At the rev-vdW-DF2 on r²SCAN+rVV10 geometries level, one Cl2 molecule in a-SiO2 (normal density, bond-switching model) (at one cell's bottleneck, in a ring of 7 Si and 7 O atoms, centred 1.94 Å from the nearest atom of the undisturbed glass, closest contact Cl to O 2.66 Å) (remark: not checked against measurements; the glass is a bond-switching model) shows a barrier to permeation (highest point of the easiest path through the glass, relative to the free gas) of 1.79 eV and a barrier to diffusion (highest point of the easiest path through the glass, relative to the lowest site) of 2.33 eV.
At the r²SCAN+rVV10 level, the reaction N-H* + V(NMe2)4 → N-V(NMe2)3* + HNMe2 (first ligand exchange) on β-Si3N4(0001) bearing 6.0 NH2 groups and 6.0 NH groups per nm² (A = 1.50 nm² per surface cell) shows a length of the new V-N bond in the product of 1.91 Å.
At the RPBE//r²SCAN+rVV10 level, the etch step (*Si)(*SiH)2SiBr + Br(g) → (*SiH)2SiBr2 + *Si• (Br• breaking the Si-Si back bond) on Si(110), with one H on each top Si atom (1.25 nm² cell) (remark: not checked against measurements; without the halogen atom's spin-orbit coupling) shows an adsorption energy before reaction (negative if bound) of -0.28 eV and a reaction energy (from the separated reactants to the product) of -0.70 eV.
At the HSE06 hybrid DFT level, the Zr_Al-La_Al complex in corundum (Al2O3) (charge +2, spin 1/2, about C1 symmetry, nucleus: Zr with 6 O at 2.00 to 2.10 Å, part of the defect, 5.41 Å from the atom with the most spin) (remark: the isotropic part is numerically unsure by about 3 MHz; the isotropic part lacks core polarization) shows a principal ⁹¹Zr hyperfine value (smallest in size) of 0.08 MHz, a principal ⁹¹Zr hyperfine value (middle in size) of 0.21 MHz and a principal ⁹¹Zr hyperfine value (largest in size) of 0.26 MHz.
At the HSE06 hybrid DFT level, the Ta_Hf-Si_Hf complex in monoclinic HfO2 (charge 0, spin 1/2, about C1 symmetry, nucleus: O with 1 Si at 1.70 Å and 2 Hf at 2.13 Å, 1.7 Å from the atom with the most spin) shows an isotropic ¹⁷O hyperfine coupling a of -28.6 MHz, an axial ¹⁷O hyperfine coupling b (A∥ = a + 2b) of -7.43 MHz, a quadrupole coupling eQVzz/h of ¹⁷O of 2.58 MHz, a field-gradient asymmetry η of 0.80, a net spin on the atom (in its Voronoi cell) of 0.043 electrons and a net s spin on the atom (in its PAW sphere) of 0.003 electrons.
According to HSE06 hybrid DFT, V_Al near the Si3N4/Al0.25Ga0.75N interface on the polar faces of Al0.25Ga0.75N (d = 3.9 Å from interface 2 into Al0.25Ga0.75N, (000-1) N-face of Al0.25Ga0.75N abutting Si3N4, NN: 4 N) (remark: one site in one model) has a net spin moment (charge state -2) of 1 μB, a shortest distance across the vacancy, N-N (charge state -2) of 3.44 Å and a largest Hirshfeld spin of one atom, on N (charge state -2) of 0.74 μB.
At the r2SCAN meta-GGA level, interstitial H near the interfaces of the Si(001)/SiO2/ZrO2 stack (0.7 Å into the amorphous SiO2 from interface 1, the upper (001) face of Si against SiO2, bonded to 2 Si at charge +1, bonded to 1 Zr at charge -1) (remark: one site in one model; one charge is only metastable; its rebonding leaves an atom further out short of a bond; its depth differs with its charge; the same calculation in HSE06 missed its lab check) shows a transition level above valence band of Si (0/-1) of -0.73 eV.
At the r²SCAN on r²SCAN+rVV10 geometries level, a free-standing (001) film of 10 cation layers cut from rutile (P42/mnm) GeO2 (2×2 cell, with 4 H2O taken up on each face per 78 Å² cell) (remark: the same calculation in r2SCAN+rVV10 missed its lab check) shows a surface energy (mean of both faces, relative to the crystal and free H2O at 0 K) of 0.5 J/m² and an energy change from the bare film (per H2O taken up, negative if favorable) of -2.161 eV.
At the HSE06 on r²SCAN+rVV10 geometries level, the polar Pca2₁ phase of HfO2 with 6.25 cat.% Gd and compensating vacancies on 1.56% of O sites (epitaxially strained to the (001) plane of the polar phase at +3% biaxial strain, in its own lowest-energy orientation, single Hf30Gd2O63 SQS) (remark: not checked against measurements; 4f levels left out) shows a computed band gap (counting any defect levels) of 5.0 eV.
At the r2SCAN meta-GGA level, an Al vacancy near the interface of pseudomorphic Al0.25Ga0.75N on GaN(0001) (1.6 Å into the Al0.25Ga0.75N from interface 1, the Ga face, (0001), of GaN against Al0.25Ga0.75N, at a site bonded to 4 N, Fermi level at the VBM of GaN, against fcc Al) (remark: one site in one model; not checked against measurements) shows a formation energy (charge 0) of 9.35 eV, a formation energy (charge -1) of 10.32 eV, a formation energy (charge -2) of 11.66 eV and a formation energy (charge -3) of 13.32 eV.
At the HSE06 ΔSCF level, an As atom (bonded to 1 H at 1.53 Å, 2 Ga at 2.49 to 2.50 Å and 1 In at 2.66 Å; bonded to the added H; 9.7 Å into the In0.5Ga0.5As from the other interface) at interstitial H (charge +1; 9.0 Å into the In0.5Ga0.5As from the interface) in a stack of Al2O3 on As-terminated In0.5Ga0.5As(001) (remark: atoms' shifts narrowly missed their lab check; one small model of the interface; the alloy is an ordered stand-in) shows a core-level As 3d binding-energy shift (relative to the mean line inside the In0.5Ga0.5As without the defect) of 0.89 eV.
According to r²SCAN+rVV10//rev-vdW-DF2, the reaction Ir(C2H4)2(acac)* → Ir(CH3C(O)CC(CH3)O)(C2H4)2* + H* on Ir(211) precovered with 2.2 B per nm² (1.82 nm² cell, acac: acetylacetonate) (remark: the same calculation in rev-vdW-DF2 missed its lab check on clean surfaces' barriers; it may split as it lands) has an activation barrier from the adsorbed reactant of 0.56 eV.
At the r²SCAN with HSE06 band edges level, the Au_Ga defect in cubic AlGa3P4 in P-43m (alloy with an ordered atomic arrangement) (remark: such peaks were too low in GaN) shows an emission peak if radiative (hole capture at charge -2) of 1.10 eV.
At the G0W0@ωB97X-D3(BJ)//ωB97X-D3(BJ) level, gaseous Co(CO)2(NO)(NCMe) (name: (acetonitrile)dicarbonyl(nitrosyl)cobalt) (remark: not checked against measurements; spin-contaminated) shows a binding energy of occupied level 25 (counted from the highest, with levels of like energy grouped) of 25.8 eV, a binding energy of occupied level 26 (counted from the highest, with levels of like energy grouped) of 29.8 eV, a binding energy of occupied level 27 (counted from the highest, with levels of like energy grouped) of 33.8 eV and a binding energy of occupied level 28 (counted from the highest, with levels of like energy grouped) of 34.6 eV.
At the r²SCAN+rVV10//rev-vdW-DF2 level, Rh(acac)3* ⟶ Rh(acac)2* + acac* over Rh(111) at an acac precoverage of 1.3 nm⁻² (1.57 nm² cell, acac: acetylacetonate) (remark: the same calculation in rev-vdW-DF2 missed its lab check on clean surfaces' barriers; the energy of spin polarization is rev-vdW-DF2's; DFT didn't follow the whole path; the slab's lower magnetic state isn't used; further bonds break past the saddle) shows an activation barrier from the adsorbed reactant of 2.13 eV.
According to HSE06 on r²SCAN geometries, a metal with a share of the trapped electrons at an O vacancy holding one H (charge -1; with two electrons trapped on metals) in amorphous mixed oxide of indium, gallium and zinc in the atomic proportions 2:1:1 (remark: such values missed their lab check; a learned potential made the glass; most sites may ionize in a larger cell; some sites aren't minima in HSE06; some sites include a lasting rearrangement of the glass; most sites are probably less stable than at charge +1) has a size of the quadrupole coupling C_Q of ⁶⁷Zn (mean over 5 sites where that is Zn) of 27.6 MHz, a size of the quadrupole coupling C_Q of ⁶⁷Zn (lowest of 5 sites where that is Zn) of 17.8 MHz, a size of the quadrupole coupling C_Q of ⁶⁷Zn (highest of 5 sites where that is Zn) of 43.3 MHz, a scatter (1σ) of the size of the quadrupole coupling C_Q of ⁶⁷Zn (over 5 sites where that is Zn) of 9.6 MHz, a size of the quadrupole coupling C_Q of ⁷¹Ga (mean over 21 sites where that is Ga) of 22.0 MHz and a size of the quadrupole coupling C_Q of ⁷¹Ga (lowest of 21 sites where that is Ga) of 8.8 MHz.
At the RPBE//rev-vdW-DF2 level, WF6 adsorbed on Si-terminated tetragonal WSi2(112) precovered with 3.2 N(CH3)2 per nm² (1.24 nm² cell) (remark: the same calculation in rev-vdW-DF2 missed its lab check on clean surfaces) shows an adsorption energy (negative if bound) of 0.14 eV and a change in adsorption energy from the clean surface (positive if weaker) of 0.40 eV.
At the transition-state theory with Eckart tunneling on ωB97M-V//ωB97X-D3(BJ) level, gas-phase protolytic ligand exchange between HfI4 and CH3C(O)OH forming Hf(CH3C(O)O)I3 and HI (remark: this method missed its lab check on rates) shows a log10 of the rate constant in cm³ molecule⁻¹ s⁻¹ (100 °C, high-pressure limit) of -14.3, a log10 of the rate constant in cm³ molecule⁻¹ s⁻¹ (200 °C, high-pressure limit) of -14.4, a log10 of the rate constant in cm³ molecule⁻¹ s⁻¹ (300 °C, high-pressure limit) of -14.3 and a log10 of the rate constant in cm³ molecule⁻¹ s⁻¹ (400 °C, high-pressure limit) of -14.3.
At the HSE06 hybrid DFT level, an N vacancy with added S near the SiO2/Si3N4 interface (in the amorphous SiO2, 1.1 Å away from interface 1) (remark: one site in one model; the defect moves or rebonds away from this site; its rebonding leaves an atom further out short of a bond; not checked against measurements) shows a binding energy (positive if bound) relative to a free S atom (charge +1 before and after) of 3.06 eV, a binding energy (positive if bound) relative to a free S atom (charge 0 before and after) of 2.30 eV, a binding energy (positive if bound) relative to a free S atom (charge -1 before and after) of 2.68 eV, a binding energy (positive if bound) relative to a free S atom (Fermi level at the VBM of amorphous Si3N4) of 3.06 eV, a binding energy (positive if bound) relative to a free S atom (Fermi level at mid-gap of amorphous Si3N4) of 2.82 eV and a binding energy (positive if bound) relative to a free S atom (Fermi level at the CBM of amorphous Si3N4) of 2.68 eV.
At the HSE06 ΔSCF on r²SCAN+rVV10 geometries level, a surface Zr atom (bonded to 6 O, and to S of the adsorbate; 1.3 Å below the adsorbate-free surface's top heavy atom) beside reacted BuSH (split into C4H9S (on Zr) and H (on O)) on bare monoclinic ZrO2(-111) (coverage 0.75 per nm²) (remark: its lab check passed, but had no case like this; its calibration, in a metal, may not carry over; other products may be lower; less sure for a transition metal in a compound) shows a core-level Zr 3d5/2 binding energy (from the vacuum level of the adsorbate-free surface, calibrated to one measured line) of 186.51 eV.
At the HSE06 hybrid DFT level, Mg on Al's site next to a vacancy of Al in wurtzite AlN in P63mc (charge -1, spin 3/2, about Cs symmetry, nucleus: Mg with 4 N at 2.00 to 2.03 Å, part of the defect, 2.02 Å from the atom with the most spin) (remark: the isotropic part lacks core polarization) shows an isotropic ²⁵Mg hyperfine coupling a of 0.97 MHz and an axial ²⁵Mg hyperfine coupling b (A∥ = a + 2b) of -0.15 MHz.
According to r2SCAN meta-GGA, an In atom (bonded to 5 O; to 4 O without the defect; 3.63 Å from the defect) at an O vacancy (charge +2; the missing O was bonded to 2 In and 1 Zn; nearest metals In at 2.2 Å, In at 2.3 Å, Zn at 2.5 Å, Zn at 2.9 Å and Ga at 3.5 Å) in amorphous mixed oxide of indium, gallium and zinc in the atomic proportions 2:1:2 (remark: such values missed their lab check, which had only other elements; a learned potential made the glass) has a quadrupole coupling C_Q of ¹¹⁵In of 239 MHz and a field-gradient asymmetry η of 0.79.
At the rev-vdW-DF2 level, HCOOH* → HCOO* + H* on Mo(110) already carrying 2.9 × 10¹⁴ (CH3)3CN/cm² (in-plane cell area 1.75 nm²) (remark: this method missed its lab check on clean surfaces' barriers; the clean surface's cell may differ in width) shows an energy of the transition state less that on the clean surface, both relative to the gas of 0.21 eV.
According to HSE06 + one-dimensional multiphonon theory, Cd on Ti's site in tetragonal SrTiO3 in I4/mcm (net spin 1 μB at charge -1 and 0 μB at charge -2) (remark: one charge is never the lowest (negative U); depends on the cell's size; may include a distortion of the host itself; from an extrapolated curve; other routes probably dominate; such values missed their lab check badly, and real capture can be far faster) has a direct multiphonon capture cross-section at 300 K (hole capture at charge -2) of 1.7e-17 cm², a direct multiphonon capture cross-section at 150 K (hole capture at charge -2) of 1.5e-18 cm², a direct multiphonon capture cross-section at 450 K (hole capture at charge -2) of 4.7e-17 cm², a direct multiphonon capture coefficient at 300 K (hole capture at charge -2) of 1.1e-10 cm³/s and an activation energy of the capture cross-section near 300 K (hole capture at charge -2) of 0.07 eV.